First-principles data

* Ti(CH3CH(CH2)O) adspecies on (0001)-oriented Ti5Si3 ending in a mixed Si/Ti layer: rev-vdW-DF2 ΔΦ_ads at an area of 1.44 nm² per adsorbate -0.62 eV, highest unscaled harmonic adsorbate frequency ω_max 3011 cm^-1
* hafnon (hafnium(IV) silicate), Ag_i migration, path: the lowest for long-range travel along one line, charge 0: r2SCAN meta-GGA (remark: a rival form or path lies close; the supercell may bias an open shell's anisotropy; not checked against measurements) ΔP_min, lowest principal value of the transition-state elastic dipole tensor less the orientational average of the ground-state one (P > 0 for expansion) -4.3 eV, middle eigenvalue of ΔP = P_saddle − ⟨P_ground state⟩, with ⟨ ⟩ the average over orientations (positive for lattice expansion) 0.1 eV, ΔP_max, largest principal elastic dipole of the transition state after subtracting the orientation-averaged ground-state dipole (positive for dilatation of the crystal) 0.4 eV
* hexagonal gallium mononitride, Sn atom occupying a Ga lattice site adjacent to a F interstitial (Sn_Ga–F_i), charge +1, C1 symmetry, local vibrational mode: the 2nd highest of 3, in a phonon gap: HSE06 at r2SCAN's lattice (remark: its lab check passed, but had no case like this) vibrational frequency in the harmonic approximation 476 cm^-1
* Re(0001) at a terrace loading of 3.8 O/nm², etch step *ReO2 + *O → ReO3(g) (the Re is an adatom, and takes O from the terrace), surface area of 1.05 nm² per cell: r2SCAN+rVV10 ΔZPE‡ -0.03 eV
* gas-phase dissociation Rh(allyl)(CO)2 → Rh(CO)2 + allyl: CCSD(T)//ωB97X-D3(BJ) (remark: not checked against measurements) bond dissociation energy (BDE) at 0 K 3.49 eV
* a-In-Zn-O (cation ratio In:Zn = 1:5), O atom (neighbours Zn at 1.97 Å (which has 4 O), Zn at 1.99 Å (4 O), Zn at 2.01 Å (4 O), Zn at 2.03 Å (4 O)), pristine, quenched model 3, 1 eV broadening, energies calibrated against the measured ZnO peak: r2SCAN with half a core hole (remark: not checked against measurements; a learned potential made the glass) X-ray absorption cross-section σ at O K-edge peak 1 of 2 0.81 Mb, O K-edge absorption cross section at the 2nd of 2 peaks 1.75 Mb
* wurtzite aluminium nitride [P6_3mc], As atom occupying an Al lattice site (As_Al), net charge -1, 1 unpaired e⁻, 1E20 defects/cc, temperature 300 K, relaxation-time approx., free-carrier scattering omitted: PBEsol (partly with r2SCAN force constants) + T-matrix and Boltzmann transport (remark: the same calculation in r2SCAN missed its lab check on dopants that give free carriers; the defect's scattering is probably a little low; leaves out scattering by the defect's spin or reorientation; from a small supercell, whose images affect the defect strongly) upper cutoff frequency for 50% of the cumulative phonon thermal conductivity 5.1 THz, phonon MFP at 50% thermal conductivity accumulation 53 nm
* (110)-oriented germanium in which every top surface atom carries one H atom, etch step (*Ge)(*GeH)2Ge• + SF4(g) → (*Ge)(*GeH)2GeF + SF3(g) (the dangling bond taking F from SF4), simulation cell of 1.36 nm²: transition-state theory on HSE06-D3(BJ)//r2SCAN+rVV10 with a ωB97M-V cluster correction (remark: r2SCAN+rVV10 missed its lab check on barriers; semilocal DFT tends to lower or remove radicals' barriers) log10 of the rate of passage through the TS in s⁻¹ per free site from the gas-phase reactant at 1 Torr and 25 °C -5.0, log10 of the rate of passage through the TS in s⁻¹ per free site from the gas-phase reactant at 1 Torr and 250 °C -2.1, log10 of the rate of passage through the TS in s⁻¹ per free site from the gas-phase reactant at 1 Torr and 600 °C -0.3, common logarithm of the rate coefficient in s⁻¹ for crossing the barrier from the adsorbed state at 25 °C 4.4, common logarithm of the rate coefficient in s⁻¹ for crossing the barrier from the adsorbed state at 250 °C 8.0